[r2SCAN+SOC] Ti4TaC4 (I4/m): formation energy = -0.95 eV/atom
[r2SCAN+D3(BJ)] TiNbSe4 (P-3m1): formation energy = -1.13 eV/atom